[DFT-HSE06] monoclinic CoRuCu10 in Pm (remark: doubtful: it includes the strain energy of another functional's geometry): ΔE relative to the Cm configuration = -7.153 meV per atom
[DFT-PBEsol] A15 V3Ir in Pm-3n, (110) biaxial strain, ε∥ = +2.4%, ε⊥ = 0: strain energy per atom = 26.18 meV per atom, half-trace of the in-plane stress tensor (compression negative) = 12.69 GPa
[AM05] cubic W3Ni in Pm-3n, at the lattice parameters of Cr3Ni: net magnetization = 0.00 Bohr magnetons per atom
[DFT-PBEsol] tetragonal Hf4CoP in P4/mcc, -0.75% [001] uniaxial strain: calculated VBM–CBM gap = 0.00 eV
[DFT-HSE06] AgLuTe2 in R-3m: calculated VBM–CBM gap = 1.49 eV
[DFT-r2SCAN] tetragonal Ti4PdCu in P4/mmm, at the lattice parameters of Zr4PdCu: bulk elastic modulus = 40 GPa
[HSEsol] Al2InGa5As7Sb in Pm, +0.5% uniaxial strain along [001] (remark: doubtful: the result may owe much to the strain of another method's geometry): calculated lowest direct band-gap energy E_dir = 0.279 eV
[DFT-PBEsol] tetragonal Hf2RuNiBi2 in I-42d: Debye temperature derived from elastic moduli = 266.1 K